Calculated properties

* a 6-layer stack of WS2 in AbA BcB CaC BcB AbA BcB stacking, sites lettered from the bottom, anions in capitals: rev-vdW-DF2 (remark: not checked against measurements) ΔV (electrostatic potential averaged over atomic sites, layer 2 − layer 1, counted from the bottom) -52.2 mV, ΔV (electrostatic potential averaged over atomic sites, layer 3 − layer 2, counted from the bottom) -60.1 mV, ΔV (electrostatic potential averaged over atomic sites, layer 4 − layer 3, counted from the bottom) 60.2 mV, ΔV (electrostatic potential averaged over atomic sites, layer 5 − layer 4, counted from the bottom) 60.6 mV, ΔV (electrostatic potential averaged over atomic sites, layer 6 − layer 5, counted from the bottom) -68.4 mV
* a 6-layer stack of WSe2 in AbA BcB CaC AbA CaC BcB stacking, sites lettered from the bottom, anions in capitals: r2SCAN+rVV10 (remark: not checked against measurements) ΔV (electrostatic potential averaged over atomic sites, layer 2 − layer 1, counted from the bottom) -40.3 mV, electron transfer into layer 2 from the underlying layer 1 1.35 ×10¹² cm⁻², ΔV (electrostatic potential averaged over atomic sites, layer 3 − layer 2, counted from the bottom) -48.9 mV, electron transfer into layer 3 from the underlying layer 2 1.45 ×10¹² cm⁻², ΔV (electrostatic potential averaged over atomic sites, layer 4 − layer 3, counted from the bottom) -47.8 mV, electron transfer into layer 4 from the underlying layer 3 1.47 ×10¹² cm⁻²